Crystal, Symmetry, System, Method, Remark, Result, experimental value
Mg2Ti2Ir2InAl, "P-4m2, No. 115", +0.5% (001) biaxial strain, DFT-PBEsol, -, onset of strong absorption (10 per μm) 1.365 eV; reflectance at 589 nm 61.66 %; refractive index at 589 nm 4.729; extinction coefficient at 589 nm 4.064; refractive index at 193 nm 1.789; extinction coefficient at 193 nm 2.432, -
Sr2HfPtO6, "Fm-3m, No. 225", at a pressure of 10 GPa, DFT-r2SCAN, -, onset of strong absorption (10 per μm) 4.530 eV; reflectance at 589 nm 15.52 %; refractive index at 589 nm 2.300; extinction coefficient at 589 nm 0.000, -
NaZrPO5, "C2/c, No. 15", +1.2% (001) biaxial strain, DFT-PBEsol, -, onset of strong absorption (10 per μm) 4.667 eV; reflectance at 589 nm 9.921 %; refractive index at 589 nm 1.920; extinction coefficient at 589 nm 0.000; refractive index at 193 nm 1.683; extinction coefficient at 193 nm 0.661, -
ZrSeTe, "I212121, No. 24", "+1% [010] uniaxial strain, lateral dimensions fixed", DFT-r2SCAN, -, onset of strong absorption (10 per μm) 1.940 eV; reflectance at 589 nm 29.84 %; refractive index at 589 nm 3.329; extinction coefficient at 589 nm 0.490; refractive index at 193 nm 1.542; extinction coefficient at 193 nm 1.151, -
Y3O4At, "P4/mmm, No. 123", -, DFT-r2SCAN, -, onset of strong absorption (10 per μm) 3.948 eV; reflectance at 589 nm 15.14 %; refractive index at 589 nm 2.274; extinction coefficient at 589 nm 0.000; refractive index at 193 nm 2.522; extinction coefficient at 193 nm 1.020, -
LaHfSbO6, "P312, No. 149", "+1% biaxial strain in (11-20), no Poisson relaxation", PBEsol0, -, onset of strong absorption (10 per μm) 6.521 eV; reflectance at 589 nm 8.984 %; refractive index at 589 nm 1.856; extinction coefficient at 589 nm 0.000; refractive index at 193 nm 2.372; extinction coefficient at 193 nm 0.097, -
CsAlSe2, Immm, at 8 GPa, revTPSS, -, onset of strong absorption (10 per μm) 3.709 eV; reflectance at 589 nm 19.12 %; refractive index at 589 nm 2.554; extinction coefficient at 589 nm 0.000; refractive index at 193 nm 2.588; extinction coefficient at 193 nm 2.090, -
CaZnCdSeO6, "R3, No. 146", lattice parameters set to CaZnCdTeO6 values, DFT-r2SCAN, "doubtful: a control may not isolate what it is meant to, or may not be quite as described", onset of strong absorption (10 per μm) 3.159 eV, -
GaBr2, "C2/m, No. 12", at a pressure of 1.5 GPa, GW (G0W0 from r²SCAN), -, onset of strong absorption (10 per μm) 4.828 eV; reflectance at 589 nm 11.44 %; refractive index at 589 nm 2.022; extinction coefficient at 589 nm 0.000; refractive index at 193 nm 2.265; extinction coefficient at 193 nm 0.671, -
MgPb3Se3Te, "Pmm2, No. 25", -, DFT (LDA), -, onset of strong absorption (10 per μm) 1.316 eV; reflectance at 589 nm 57.70 %; refractive index at 589 nm 5.816; extinction coefficient at 589 nm 2.924; refractive index at 193 nm 1.349; extinction coefficient at 193 nm 1.609, -
Co2CrGaO6, "R3, No. 146", -, HSE12s, -, onset of strong absorption (10 per μm) 3.969 eV; reflectance at 589 nm 24.83 %; refractive index at 589 nm 2.986; extinction coefficient at 589 nm 0.000; refractive index at 193 nm 1.706; extinction coefficient at 193 nm 1.167, -
MgCdTe2, "Amm2, No. 38", uniaxially strained by +2% along [010], DFT-HSE06, -, onset of strong absorption (10 per μm) 3.205 eV; reflectance at 589 nm 20.21 %; refractive index at 589 nm 2.634; extinction coefficient at 589 nm 0.006; refractive index at 193 nm 2.309; extinction coefficient at 193 nm 2.221, -
Ag3Ni2F7, "I4/mmm, No. 139", at a pressure of 16 GPa, DFT-r2SCAN, -, onset of strong absorption (10 per μm) 4.005 eV; reflectance at 589 nm 8.276 %; refractive index at 589 nm 1.808; extinction coefficient at 589 nm 0.005; refractive index at 193 nm 1.867; extinction coefficient at 193 nm 0.337, -
Bi2AlS4I, "C2/m, No. 12", +1% (001) biaxial strain, DFT-r2SCAN, -, onset of strong absorption (10 per μm) 2.622 eV; reflectance at 589 nm 31.03 %; refractive index at 589 nm 3.514; extinction coefficient at 589 nm 0.072; refractive index at 193 nm 1.381; extinction coefficient at 193 nm 1.360, -
Al4CO4, Cmc21, -, evGW0@r²SCAN, -, onset of strong absorption (10 per μm) 7.142 eV; reflectance at 589 nm 6.575 %; refractive index at 589 nm 1.690; extinction coefficient at 589 nm 0.000; refractive index at 193 nm 1.980; extinction coefficient at 193 nm 0.002, "Al4CO4 (orthorhombic): refractive index = 1.985 (at 589 nm, least principal value)"
ZnGeO3 ilmenite, -, -, DFT-HSE06, -, onset of strong absorption (10 per μm) 5.587 eV; reflectance at 589 nm 9.711 %; refractive index at 589 nm 1.905; extinction coefficient at 589 nm 0.000; refractive index at 193 nm 2.170; extinction coefficient at 193 nm 0.251, -
Pb3HgSe2Te2, "Amm2, No. 38", -, DFT-r2SCAN, -, onset of strong absorption (10 per μm) 1.440 eV; reflectance at 589 nm 50.77 %; refractive index at 589 nm 4.854; extinction coefficient at 589 nm 2.275; refractive index at 193 nm 1.288; extinction coefficient at 193 nm 1.562, -
KNiGaF6, "P312, No. 149", -, SCAN0, -, onset of strong absorption (10 per μm) 11.53 eV; reflectance at 589 nm 1.910 %; refractive index at 589 nm 1.321; extinction coefficient at 589 nm 0.000; refractive index at 193 nm 1.354; extinction coefficient at 193 nm 0.000, -
SrPbGeSe4, "Ama2, No. 40", -, DFT-PBEsol, -, onset of strong absorption (10 per μm) 1.924 eV; reflectance at 589 nm 38.04 %; refractive index at 589 nm 4.080; extinction coefficient at 589 nm 0.730; refractive index at 193 nm 1.577; extinction coefficient at 193 nm 2.083, -
CaBi2HfO6, "P-6m2, No. 187", -, DFT-PBEsol, -, onset of strong absorption (10 per μm) 2.766 eV; reflectance at 589 nm 21.97 %; refractive index at 589 nm 2.760; extinction coefficient at 589 nm 0.103; refractive index at 193 nm 1.838; extinction coefficient at 193 nm 1.460, -
Ag2AlGaGeO6, "C2, No. 5", -, DFT-PBEsol, -, onset of strong absorption (10 per μm) 3.939 eV; reflectance at 589 nm 14.36 %; refractive index at 589 nm 2.221; extinction coefficient at 589 nm 0.002; refractive index at 193 nm 1.676; extinction coefficient at 193 nm 1.024, -
LaBi2O4Cl, "P4/mmm, No. 123", -, r²SCAN+rVV10, -, onset of strong absorption (10 per μm) 3.817 eV; reflectance at 589 nm 18.32 %; refractive index at 589 nm 2.495; extinction coefficient at 589 nm 0.050; refractive index at 193 nm 2.583; extinction coefficient at 193 nm 1.721, -
CaBi2ZrO6, "R3, No. 146", at a pressure of 8 GPa, DFT-PBEsol, -, onset of strong absorption (10 per μm) 3.153 eV; reflectance at 589 nm 21.10 %; refractive index at 589 nm 2.699; extinction coefficient at 589 nm 0.000; refractive index at 193 nm 2.040; extinction coefficient at 193 nm 1.979, -
C6H12N2S4, P-1, -, rMGGAC, -, onset of strong absorption (10 per μm) 1.684 eV; reflectance at 589 nm 16.99 %; refractive index at 589 nm 2.136; extinction coefficient at 589 nm 0.677; refractive index at 193 nm 1.951; extinction coefficient at 193 nm 0.562, -